PbSnO₂ (#119) was studied in MACE-MPA-0 (machine-learned potential) (remark: doubtful: it includes the strain energy of another functional's geometry), where its ΔEf equals -1.35 eV/atom.

A 2D sheet of InScTe₃ (#8) (1 layer) was studied in PBE+D3(BJ), where its energy of cleavage equals 0.44 J/m2.